DFT results

the study of a defect (r2SCAN, against HSE06's band edges) predicts that interstitial H in CaMg2P2 (P-3m1) has a defect formation energy (DFE) with E_F at the center of the band gap, under defect-favoring growth conditions of 1.69 eV.
r2SCANh predicts that Sr24Sb8(BSeO2)(BO3)7 (Amm2) has a cell volume per atom of 21.6 Å^3/atom.
r2SCAN with independent particles and HSE06's gap predicts that Sc4Ti3O12 (P-1) (gap: HSE06, wavelength: 589, thickness: 500) has a polarization-dependent absorption edge shift of 0.06 eV, an optical absorption coefficient α at 589 nm of 0.00 per μm, a photovoltaic efficiency limit for an absorber thickness of 500 nm of 0.0 %, an independent-particle electronic dielectric constant of 4.80 and an Abbe coefficient of 27.1.
a learned potential, on slabs that it relaxed and DFT didn't predicts that Zr3GeO8 (I-42m) has an area-weighted surface energy of the Wulff shape (MLIP-relaxed slabs, no DFT relaxation) of 1.77 J/m², an area fraction of the dominant facet family in the Wulff shape (MLIP-relaxed slabs, no DFT relaxation) of 39 %, a Wulff shape flatness (MLIP-relaxed slabs, no DFT relaxation) of 1.1, an elongation of the Wulff construction from slabs optimized with a machine learning interatomic potential but not with DFT of 1 and a sphericity Ψ of the Wulff construction from slabs optimized with a machine-learned interatomic potential and not with DFT of 0.96.
r2SCAN gives the MgTeO4(010) surface (P2/c) a surface energy γ of 0.95 J/m².
HSE06+D3 gives a neutral S vacancy in MoS2 (P63/mmc) a total magnetic moment change ΔM upon vacancy formation of 0.00 Bohr magnetons.
r2SCAN gives KMgBO3 (P2_13) a computed lowest direct bandgap of 5.28 eV.
r2SCAN predicts that Zr6FeTe2 (P-62m) has a D_calc of 7.41 g/cm^3, an energy relative to competing phases of -6 meV/atom, a cohesion energy of 5.36 eV atom⁻¹ and a N(E_F) of 0.58 per eV per atom.
r2SCAN predicts that the Ba2CuSn3(111) surface (Fmmm) has an adsorption energy of intact H2 (r²SCAN) of -0.13 eV.
RPBE predicts that Fe9Co7 (Pm-3m) (remark: on (110)) has a RPBE electric double-layer capacitance of 22.4 μF/cm² and a potential of zero charge (RPBE) of -0.16 V.
r2SCAN predicts that PuNiIn5 (P4/mmm) has a bulk modulus B_0 of 72 GPa.
r2SCAN predicts that chalcopyrite ZnSnAs2 (I-42d) has a heat of formation of -0.26 eV atom⁻¹. In the lab, ZnSnAs2 (I-42d) shows a formation enthalpy of -58.6 kJ/mol.
r2SCAN predicts that the Ge3P4(100) surface (P-43m) has a surface energy γ of 0.60 J/m².
r2SCAN predicts that BaPd2Ga3 (P6/mmm) has a net magnetization of 0.00 μ_B/atom.
r2SCAN+rVV10 predicts that MgBeSn2As4 (I-4) has a D_calc of 4.82 g/cm^3, an energy relative to competing phases of 23 meV/atom and a cohesion energy of 3.41 eV atom⁻¹.
r2SCAN gives Ni7Pt4 (P-1) a net magnetization of 0.65 μ_B/atom.